Calculated properties

We ran transition-state theory on optB88-vdW//r2SCAN+rVV10 on the reaction [C5H7O2]* + Ru(chd)(CO)3 → [C5H7O2]Ru(chd)(CO)2* + CO (Ru(chd)(CO)3 = tricarbonyl(1,3-cyclohexadiene)ruthenium) at a full inhibitor layer of acetylacetone (enol) (bound by Hacac + NH2* → C5H7O2* + NH3; 3.4 per nm²) on amorphous Si3N4 with 4.3 NH2 and 4.3 NH per nm² (1.16 nm² cell, gas at 10 Pa) (remark: not checked against measurements; its edge-sharing tetrahedra may be unusually reactive; no saddle was found; one patch of a glass that a learned potential made; the products lie above the transition state; the slab has a lower form; with estimated vibrations) and found that its log10(r$_{net}$ / s⁻¹) per site at 150 °C, competing reactions neglected is -7.2, its log10(r$_{net}$ / s⁻¹) per site at 250 °C, competing reactions neglected is -5.8 and its log10(r$_{net}$ / s⁻¹) per site at 350 °C, competing reactions neglected is -4.9.
We ran transition-state theory on rev-vdW-DF2//r2SCAN+rVV10 on the reaction Ru(EtCp)2 → Ru(EtCp)* + EtCp* (Ru(EtCp)2 = bis(ethylcyclopentadienyl)ruthenium) on (2×2)-O/Ru(0001) with 1/4 ML of O at hcp sites (cell footprint 1.01 nm², gas pressure set to 10 Pa) (remark: this method missed its lab check on sticking probabilities; a structure isn't fully relaxed; crowded by its periodic images; the product can fall back, so it assumes a further step that takes 1 s; the saddle may be that of another motion; with estimated vibrations) and found that its log10(r$_{net}$ / s⁻¹) per site at 150 °C, competing reactions neglected is -6.6, its log10(r$_{net}$ / s⁻¹) per site at 250 °C, competing reactions neglected is -5.8, its log10(r$_{net}$ / s⁻¹) per site at 350 °C, competing reactions neglected is -7.0 and its log10(r$_{net}$ / s⁻¹) per site at 450 °C, competing reactions neglected is -7.9.
We ran transition-state theory on ωB97M-V//r2SCAN+rVV10 on the reaction O-[C5H13O2Si]* + MoO2Cl2 → O-MoOCl2(O[C5H13O2Si])* at a full inhibitor layer of trimethoxy(propyl)silane (bound by Si(nPr)(OMe)3 + H* → SiC5H13O2* + CH4O; 2.8 per nm²) on amorphous SiO$_2$ with 4.1 OH/nm² (cell footprint 1.45 nm², gas pressure set to 10 Pa) (remark: not checked against measurements; one patch of a glass that a learned potential made; the product can fall back, so it assumes a further step that takes 1 s; the slab has a lower form; with estimated vibrations) and found that its log10(r$_{net}$ / s⁻¹) per site at 250 °C, competing reactions neglected is -12.8, its log10(r$_{net}$ / s⁻¹) per site at 400 °C, competing reactions neglected is -13.2 and its log10(r$_{net}$ / s⁻¹) per site at 550 °C, competing reactions neglected is -13.4.
When the reaction SiMe2(C2H4CF3)(NMe2) → SiMe2(C2H4CF3)* + NMe2* (SiMe2(C2H4CF3)(NMe2) = (dimethylamino)dimethyl(3,3,3-trifluoropropyl)silane) on amorphous Al$_2$O$_3$ with 7.2 OH/nm² (cell footprint 1.11 nm², gas pressure set to 10 Pa) is calculated with transition-state theory on HSE06-D3(BJ)//r2SCAN+rVV10 (remark: r2SCAN+rVV10 missed its lab check on sticking probabilities; crowded by its periodic images; one patch of a glass that a learned potential made; other bonds change too; the product can fall back, so it assumes a further step that takes 1 s; the slab has a lower form; with estimated vibrations), the log10(r$_{net}$ / s⁻¹) per site at 150 °C, competing reactions neglected is -20.1, the log10(r$_{net}$ / s⁻¹) per site at 250 °C, competing reactions neglected is -19.8, the log10(r$_{net}$ / s⁻¹) per site at 350 °C, competing reactions neglected is -19.6 and the log10(r$_{net}$ / s⁻¹) per site at 450 °C, competing reactions neglected is -19.5.
When the reaction [C2H5O]* + Mo(CO)6 → [C2H5O]Mo(CO)5* + CO at a full inhibitor layer of ethanol (bound by EtOH → C2H5O* + ½ H2; 6.7 per nm²) on bare (110) face of tungsten (cell footprint 1.48 nm², gas pressure set to 10 Pa) is calculated with transition-state theory on optB88-vdW//r2SCAN+rVV10 (remark: not checked against measurements; from a constrained structure, not a true saddle; the final products' energy is unknown; with estimated vibrations), the log10(r$_{net}$ / s⁻¹) per site at 150 °C, competing reactions neglected is -55.2, the log10(r$_{net}$ / s⁻¹) per site at 250 °C, competing reactions neglected is -45.1 and the log10(r$_{net}$ / s⁻¹) per site at 350 °C, competing reactions neglected is -38.3.